{"formula": "AuAsTe", "sg": "Pca21", "xc": "r²SCAN+rVV10", "hole mass (along b) [m_e]": 0.27, "hole mass (along a) [m_e]": 0.36, "hole mass (along c) [m_e]": 0.58}